Calculated properties

VASP (RPBE) run on Pt/Ru(0001) at 90 °C finished: minimum energy change for swapping with a second-layer atom = 0.61 eV, desorption temperature (Td) = 318 K, coverage of CO = 0.25 ML